First-principles data

[LAK on r2SCAN geometries] low-density amorphous structure of InGaZnO₄ at 5.24 grams per cubic centimetre, H atom (of a hydroxyl; nearest O at 0.969 and 2.25 Å; its O has In at 2.18 Å (which has 3 O), In at 2.38 Å (6 O), In at 2.42 Å (5 O)) at interstitial H (charge -1; as a hydroxyl; nearest metals Ga at 2.6 Å, In at 2.7 Å, In at 2.7 Å, In at 2.9 Å and Zn at 3.0 Å) (remark: such values missed their lab check, which had only other elements; a learned potential made the glass; metals trap two of the electrons, and in HSE06 such forms are almost never as stable as charge +1; includes a lasting rearrangement of the glass): ²H quadrupole coupling C_Q (eQV_zz/h) = 0.289 MHz, asymmetry ηQ of the quadrupole coupling tensor = 0.04